First-principles data

Compound & Symmetry & Theory & Transport spin polarization Pt [%] \\
\hline
Rb2PuTa2O7 & I4/mmm, #139 & r2SCAN+U & -26 \\
Cs3PaPu2Te6 & C2/m, #12 & r2SCAN+rVV10 & 100 \\